Calculated properties

Calculations on the reaction Pb* + NH3(g) → Pb(NH3)* at a top Pb atom (originally bonded to 7 F) on (111) crystal plane of beta-phase PbF2, as a surface (1.35 nm^2 surface supercell) with HSE06-D3(BJ)//r2SCAN+rVV10 (remark: not checked against measurements) yield a reaction energy of the ligand uptake step of -0.58 eV.
Calculations on the reaction Hf* + F* + Hhfac(g) → Hf(hfac)* + HF(g) at a top Hf atom (originally bonded to 6 F) on HfF4(-111) (1.78 nm² cell) with ωB97M-V//r2SCAN+rVV10 (remark: not checked against measurements) yield a reaction energy of the ligand uptake step of -0.64 eV.